First-principles data

## F-terminated m-HfO2(-111) (18.3 F nm⁻²), reaction HfH* + 3 F* → Hf vacancy + HfHF3(g) at a top Hf atom (originally bonded to 6 F; already out on the surface, 6.3 Å from its lattice site), in a rebuilt form of the surface, 1.31 nm² cell
HSE06-D3(BJ)//r2SCAN+rVV10 results
remark: not checked against measurements; the surface has many rebuilt forms, and lower ones may exist; the surface is metastable, as it has a lower form
energy to desorb the etch product: 2.33 eV

## (10-10) LaCl3 surface, reaction La(NH2)* + 2 Cl* → La vacancy + LaCl2(NH2)(g) at a top La atom (originally bonded to 8 Cl), 1.96 nm² cell
ωB97M-V//r2SCAN+rVV10 results
remark: not checked against measurements
energy to desorb the etch product: 5.53 eV

## chlorinated monoclinic HfO2(-111), with 9.2 Cl per nm², reaction Hf(CH3COO)* + 3 Cl* → Hf vacancy + HfCl3(CH3COO)(g) at a top Hf atom (originally bonded to 4 O and 3 Cl), 1.31 nm² cell
HSE06-D3(BJ)//r2SCAN+rVV10 results
remark: not checked against measurements; includes the strain of a crowded layer; may include a rearrangement of the surface
energy to desorb the etch product: 2.62 eV

## (-111) HfF4 surface, reaction HfH4* → Hf vacancy + HfH4(g) at a top Hf atom (originally bonded to 6 F), 1.78 nm² cell
r2SCAN+rVV10 results
remark: not checked against measurements
energy to desorb the etch product: 4.04 eV

## β-phase ZrF4(100) with a single added ZrF4 unit, reaction Zr(tfac)* + 3 F* → ZrF3(tfac)(g) (tfac = trifluoroacetylacetonate) at the added Zr atom (originally bonded to 6 F), 1.54 nm² cell
rev-vdW-DF2//r2SCAN+rVV10 results
remark: not checked against measurements
energy to desorb the etch product: 1.87 eV

## α-AlF3(01-12) + 1 AlF3, reaction Al(OiPr)2* + F* → AlF(OiPr)2(g) at the added Al atom (originally bonded to 5 F), 1.92 nm² cell
r2SCAN+rVV10 results
remark: not checked against measurements
energy to desorb the etch product: 4.71 eV

## (10-14) FeCl2 surface, reaction Fe(CH3)2* → Fe vacancy + Fe(CH3)2(g) at a top Fe atom (originally bonded to 5 Cl), 1.50 nm² cell
r2SCAN+rVV10 results
remark: not checked against measurements; another spin state is close in energy; includes a rearrangement of the surface; the vacancy's form may be peculiar to r2SCAN+rVV10
energy to desorb the etch product: 1.94 eV

## fivefold site on the (01-12) surface of GaF3, reaction Ga(dmae)3* → Ga vacancy + Ga(dmae)3(g) (dmae = 2-dimethylaminoethoxide) at a top Ga atom (originally bonded to 5 F), 2.01 nm² cell
HSE06-D3(BJ)//r2SCAN+rVV10 results
remark: not checked against measurements; a state may be metastable
energy to desorb the etch product: 5.76 eV